Simulation summary

Crystal & Space group & Functional & Formation energy from the elements [eV/atom] \\
\hline
triclinic CrNb2Te6 & P-1, no. 2 & r2SCAN+rVV10 & -0.5 \\
orthorhombic LiN4Ti3 & Cmmm, no. 65 & r2SCAN & -1.7 \\
hexagonal Ce5CuSn3 & P6_3/mcm, no. 193 & r2SCAN & -0.6 \\
Sr16Ti12O39 & P1 & r2SCAN+U & -3.4 \\
monoclinic K2RbSb3Sn & Cm, no. 8 & r2SCAN+rVV10 & -0.5 \\
triclinic AuO8P2Ru & P-1, no. 2 & r2SCAN & -1.6 \\
cubic H6KMnRb2 & Fm-3m, no. 225 & r2SCAN & -0.2 \\
tetragonal CoNi2Zn & P4/mmm, no. 123 & r2SCAN & -0.1 \\